DFT results

Task: estimate the DFT-r2SCAN result for tungsten diffusing interstitially in hafnium oxide (Pca21, no. 29) (path: the lowest for long-range travel along one line, charge +2) (remark: a rival form or path lies close; a doubtful electronic state; it may have changed its form; not checked against measurements).
Answer: migration barrier Em (ε_biaxial = +2%, (001) plane) 3.357 eV